DFT results

Calculations on a 2D form of 2H-lead diiodide (P-3m1) (1 layer) with CHGNet 0.3.0+D3(BJ) (machine-learned potential) yield a lowest optical-branch frequency at the BZ center (negative for an imaginary mode) of 32.18 cm^-1.